Calculated properties

Q: What does PBEsol give for Si: silicon with 2 Pt and 2 H added, structure b1dea2?
A: The energy from the start is 0.10 eV.